First-principles data

r2SCAN+rVV10 run on BaI4La [C2/c, monoclinic] finished: elastic constant (C44) = 14.6 GPa, elastic constant (C55) = 12.0 GPa, elastic constant (C66) = 4.8 GPa, elastic constant (C15) = 2.0 GPa, elastic constant (C25) = 1.7 GPa, elastic constant (C35) = -2.4 GPa
r2SCAN+U+rVV10 shifted to the HSE06 gap run on CsI6MgTi [C2, monoclinic] finished: refractive index at long wavelengths = 1.94, electronic permittivity = 3.75, refractive index at 589 nm = 2.04, birefringence at long wavelengths = 0.042, birefringence at 589 nm = 0.066, onset of direct absorption at 1 per μm = 2.71 eV
r²SCAN run on Ga4InMg5 [P4/mmm, tetragonal] finished: states at the Fermi level = 0.34 per eV per atom
r2SCAN+rVV10 run on Rb3Tm2Cu4Br13 [Pn-3] finished: elastic constant (C11) = 33.5 GPa, elastic constant (C12) = 22.9 GPa, elastic constant (C44) = 12.0 GPa
r²SCAN run on CoNpS3Tl [Cmcm, orthorhombic] finished: mean Bader basin volume (Tl) = 30.1 Å³, mean Bader basin volume (Co) = 13.0 Å³, mean Bader basin volume (Np) = 19.0 Å³, mean Bader basin volume (S) = 27.3 Å³
r²SCAN run on CuPt9Y2 [P4/mmm, tetragonal] finished: nearest neighbours (Pt–Cu) = 2.72 Å, nearest neighbours (Pt–Pt) = 2.72 Å, nearest neighbours (Y–Pt) = 2.86 Å
r²SCAN run on LuNiSi3 [Cmmm] finished: electrons per atom (filled shells, Lu 5d) = 2.5, band centre from the Fermi level (filled shells, Lu 5d) = -3.31 eV, electrons per atom (filled shells, Lu 4f) = 14, band centre from the Fermi level (filled shells, Lu 4f) = -4.84 eV, electrons per atom (filled shells, Ni 3d) = 8.9, band centre from the Fermi level (filled shells, Ni 3d) = -3.08 eV
r²SCAN run on MnPd7 [Cmmm] finished: bulk modulus = 173 GPa
r²SCAN run on Ca2RhAl3 [R-3m] finished: interband ε2 (0.5 eV) = 78, interband ε2 (0.75 eV) = 52, interband ε2 (1 eV) = 27, interband ε2 (1.25 eV) = 30, interband ε2 (1.5 eV) = 18, interband ε2 (2 eV) = 14
r2SCAN+rVV10 run on BaN [C2/m, monoclinic] finished: distance to the next valence band of its spin = 0.04 eV
r²SCAN run on HfIrNiZn [I-4m2, tetragonal] finished: interband ε2 (0.5 eV) = 24, interband ε2 (0.75 eV) = 33, interband ε2 (1 eV) = 31, interband ε2 (1.25 eV) = 27, interband ε2 (1.5 eV) = 25, interband ε2 (2 eV) = 19
r²SCAN run on Ag4Ga2La [Cmmm, orthorhombic] finished: bulk modulus = 86 GPa
r²SCAN run on GeMn2Zn6 [C2/m, monoclinic] finished: log moment slope with log volume = 0.75, hydrostatic bulk modulus = 86.5 GPa
r²SCAN run on CSe3Y4 [I4/mmm, tetragonal] finished: absorption of a small sphere in water (400 to 700 nm) = 14 μm²/μm³, absorption of a small sphere in water (700 to 1350 nm) = 23 μm²/μm³
r²SCAN run on Rh3Zn4 [R-3, rhombohedral] finished: mean Bader basin volume (Rh) = 16.5 Å³, mean Bader basin volume (Zn) = 11.0 Å³
r2SCAN+rVV10 run on C13H12F2N2O4 [Pc, monoclinic] finished: nearest neighbours (H–O) = 0.97 Å, nearest neighbours (H–N) = 1.01 Å, nearest neighbours (C–H) = 1.08 Å, nearest neighbours (C–O) = 1.23 Å, nearest neighbours (C–N) = 1.33 Å, nearest neighbours (C–F) = 1.35 Å